DFT results

| formula | space group | case | functional | remark | result | experimental value |
|---|---|---|---|---|---|---|
| AlCuRu | F-43m | +1.5% isotropic strain within the (111) plane | DFT (PBE) | - | lowest zone-center optical phonon frequency (negative if imaginary) 204.9 cm⁻¹ | - |
| AgCuO6Ta2 | R32 | uniaxial strain ∥ [0001]: -1% | DFT (PBEsol) | - | average volume per atom 11.4 Å³/atom | - |
| KLaO2 | R-3m | +2.4% isotropic strain within the (10-10) plane | TASK | doubtful | average electron effective mass 0.93 m0 | - |
| wurtzite copper(I) chloride | - | -0.5% isotropic strain within the (0001) plane | DFT (PBE) | - | cell length a 3.811 angstrom; unit-cell parameter c 6.373 angstrom; calculated density 4.101 g cm⁻³; average distance from each atom to its closest neighbor 2.333 angstrom; minimum first-shell distance around Cu 2.333 angstrom; distance from Cu to its farthest first-shell neighbor 2.360 angstrom | unstrained CuCl (cubic, F-43m): density 4.14 g/cm³ (298 K); unstrained CuCl (wurtzite, P63mc): a = 3.91, c = 6.42 Å (298 K) |
| Cu3Au-type Ni3Pt | - | - | EAM (force field) | - | shear modulus (VRH average) 70.12 GPa; Hill-averaged Young's modulus 189.4 GPa; elastic tensor component C11 263.0 GPa; elastic tensor component C12 185.1 GPa; elastic tensor component C44 103.9 GPa; VRH Poisson's ratio 0.350 | - |
| Cd4S2SeTe | Cm | uniaxial strain ∥ [010]: +1.5% | SevenNet-0 (machine-learned potential) | - | average volume per atom 29.6 Å³/atom | - |
| In2SSe | P-3m1 | - | PBE+D3(BJ) | without LO-TO splitting | highest optical phonon frequency at Γ 274 cm⁻¹ | - |
| S4VW | P-3m1 | -2% isotropic strain within the (0001) plane | PBE+D3(BJ) | - | DOS within ~0.4 eV of EF 0.311 states/eV per atom; spin polarization P close to the Fermi level -11.83 %; largest local spin magnetic moment μ_spin 0.605 Bohr magnetons; E(ε) − E(0) 12.04 meV atom⁻¹; average in-plane stress (tensile positive) -5.627 GPa | - |
| SSb2SeTe | R3m | -1.5% isotropic strain within the (0001) plane | PBE+D3(BJ) | - | average volume per atom 26.5 Å³/atom | - |
| Ni3RuSi8 | Cmmm | +1% isotropic strain within the (001) plane | DFT (PBEsol) | - | DOS within ~0.4 eV of EF 0.245 states/eV per atom; E(ε) − E(0) 2.165 meV atom⁻¹; average in-plane stress (tensile positive) 2.601 GPa | - |
| Ge3Sn | P-3m1 | +1.6% isotropic strain within the (0001) plane | GFN1-xTB (tight binding) | - | lowest zone-center optical phonon frequency (negative if imaginary) 31.54 cm⁻¹ | - |
| BiCoS3 | P4mm | uniaxial strain ∥ [001]: -2% | DFT (PBE) | - | DOS within ~0.2 eV of EF 0.821 states/eV per atom | - |